1. La8Rh5Co (I-4): DFT-r2SCAN density of states within about 0.4 eV of the Fermi energy 0.575 states/eV per atom
2. Sr4Bi2Sb (I-42d), neutral antimony monovacancy (V(Sb)), supercell size: 28 atoms: DFT-HSE06 density of states within about 0.4 eV of the Fermi energy 0.350 states/eV per atom
3. Au8Cu4Bi (C2/m), Ni substituting for Au (14-fold site), 1 in 16: DFT-PBEsol density of states within about 0.4 eV of the Fermi energy 0.401 states/eV per atom
4. Mg3ZrIr4 (P4/mmm), platinum atom occupying an iridium lattice site (Pt(Ir)), sublattice concentration 1/16: r2SCAN+SOC density of states within about 0.4 eV of the Fermi energy 0.353 states/eV per atom
5. Zr3Ta3Al2C4 (P3m1), neutral antisite aluminum on the tantalum sublattice (Al(Ta)) (site 2 of 3), supercell size: 36 atoms: DFT-HSE06 density of states within about 0.4 eV of the Fermi energy 0.267 states/eV per atom
6. Ti2CoCu3Al2 (Pm): DFT-HSE06 density of states within about 0.4 eV of the Fermi energy 0.426 states/eV per atom, polycrystalline shear modulus in the Voigt-Reuss-Hill approximation 54.52 GPa, Young's modulus (Voigt–Reuss–Hill average) 144.4 GPa, ν (Hill average) 0.324
7. PdPtGe (P31m), neutral palladium monovacancy (V(Pd)), supercell size: 27 atoms: DFT-PBEsol density of states within about 0.4 eV of the Fermi energy 0.241 states/eV per atom
8. TaCr3Al2C2 (P3m1), neutral O interstitial, 32-atom cell: r2SCAN+rVV10 (remark: doubtful: the average over energy may be far from the value at the Fermi level itself, and can even change the other way) density of states within about 0.4 eV of the Fermi energy 0.641 states/eV per atom